r2SCAN meta-GGA gives a BaCaSi(101) slab (space group No. 62) an ionisation energy of 2.34 eV.
r²SCAN+D4 predicts that the (100) surface of NbO2I (space group Pnma) has an ionisation energy of 5.93 eV.
r²SCAN+rVV10 predicts that B2TeS2 (space group No. 166) has a magnetic moment of 0.00 μB/atom.
r2SCAN meta-GGA gives Sc4Si (space group No. 15) a maximum local magnetic moment of 0.36 Bohr magnetons, a spontaneous magnetization of 0.00 T, an absolute value of the spin polarization at EF of 0.00 % and an energy of the lowest non-ferromagnetic order relative to the ferromagnetic state of -4 meV per magnetic atom.
r²SCAN+rVV10 predicts that Sr2SnC3 (space group C2/m) (remark: the magnetic order is undecided) has a magnetic moment of 0.03 μB/atom.
r2SCAN meta-GGA gives a MnFe5(11-20) slab (space group No. 186) a workfunction of 4.00 eV.
r2SCAN meta-GGA predicts that Cu2HfO3 (space group R3c) has a ΔEf of -2.05 eV per atom.
DFT (PBEsol) predicts that Ta2CoB2 (space group P4/mbm) (remark: the magnetic order is undecided) has a magnetic moment of 0.00 μB/atom.
r2SCAN meta-GGA predicts that the (310) surface of TiNb3N4 (space group Pm-3m) (remark: perhaps lowered by a distortion) has an E_surf of 1.66 J m⁻².
r²SCAN+rVV10 predicts that Sb2SiTe5 (space group No. 166) has a magnetic moment of 0.00 μB/atom.
r2SCAN meta-GGA predicts that LiPaUO6 (space group No. 60) has a mean atomic volume of 12.2 A^3/atom.
r2SCAN meta-GGA predicts that Sr2Sc2O5 (space group No. 51) has a mass per unit volume of 4.41 g cm⁻³, an E_compound − E_competing phases of 89 meV per atom and a cohesive energy per atom of 6.28 eV per atom.
the RPA on a reaction (on r²SCAN's orbitals, with some energies from r²SCAN) gives BaBiO3 (space group Pm-3m) (reaction: release_O2) (remark: from its rivals) a RPA O2 release energy of 1.73 eV per molecule.
r²SCAN+U predicts that TaMoO5 (space group C2/c) (remark: the magnetic order is undecided) has a maximum local magnetic moment of 0.54 Bohr magnetons, a spontaneous magnetization of 0.14 T and an energy of the lowest non-ferromagnetic order relative to the ferromagnetic state of 0.0 meV per magnetic atom.
r²SCAN+rVV10 gives Sc5Si2Bi2 (space group No. 64) a shear modulus G of 45.7 GPa and a Young's modulus of elasticity of 114 GPa.
r2SCAN meta-GGA predicts that Li2Fe3N3 (space group No. 63) has a ΔEf of -0.28 eV per atom.